Calculated properties

Q: What does AM05 give for Ruddlesden-Popper Sr3Fe2O6(101) surface (I4/mmm) (film 3.7 angstroms in thickness) (remark: not the ground state)?
A: The electron affinity is 3.03 eV.

Q: What does PBEsol give for a Sr dopant on a K site (SrK) (9-fold site) in Ruddlesden-Popper K3Ni2F7 (1/6 substitution) (remark: not the ground state)?
A: The substitution energy is -2.05 eV.

Q: What does r2SCAN give for CuAg3TiTe4 (I222)?
A: The onset of strong absorption (10 per μm) is 1.611 eV, the reflectance at 589 nm is 41.07 %, the refractive index at 589 nm is 3.518, the extinction coefficient at 589 nm is 1.863, the refractive index at 193 nm is 1.832 and the extinction coefficient at 193 nm is 1.894.

Q: What does r2SCAN give for a neutral vacant P site (VP) (next to 3 Ga and 1 In) in In2Ga3P2Sb3 (Cm) (30 atoms per supercell)?
A: The mean outward shift of the defect site's first shell of neighbours is -0.327 Å and the largest shift of a host atom is 1.475 Å.

Q: What does N12 give for Zr6Al2P (P-62m)?
A: The density of states within about 0.4 eV of the Fermi level is 0.991 states/eV per atom.

Task: estimate the vdW-DF3-opt1 result for V2MoAu(110) surface (P4/mmm) (film 8.8 angstroms in thickness).
Answer: calculated band gap 0.00 eV

Q: What does vdW-DF2 give for the (10-11) surface of hcp Ni (P63/mmc) (3.7 Å film)?
A: The density of states within about 0.2 eV of the Fermi level is 2.126 states/eV per atom, the spin polarisation near the Fermi level is -83.16 % and the largest spin moment on one atom is 0.781 μB.

Task: estimate the PBEsol result for a Pb dopant on a Sc site (PbSc) in ScGa2AlN4 (Pm) (1/4 substitution).
Answer: lattice constant a 5.268 Å, lattice constant b 3.234 Å, lattice constant c 5.659 Å, mean distance from the doped site to its 4 nearest neighbours 2.264 Å and change in volume per atom 1.976 %

Task: estimate the r2SCAN result for Nb8Rh (I4/mmm).
Answer: density of states within about 0.4 eV of the Fermi level 0.872 states/eV per atom

Task: estimate the HSE06 result for CdPd8Te6 (Cm) (closely spaced impurity pair).
Answer: density of states within about 0.4 eV of the Fermi level 0.384 states/eV per atom

Task: estimate the PBEsol result for an As dopant on a N site (AsN) (2-fold site) in Rb2PtC4N4 (Imma) (1/16 substitution).
Answer: calculated widest gap near the Fermi level 2.313 eV and calculated gap between filled and empty levels 2.313 eV

Q: What does HSE06 give for GaAl5 (P-6m2)?
A: The density of states within about 0.4 eV of the Fermi level is 0.331 states/eV per atom.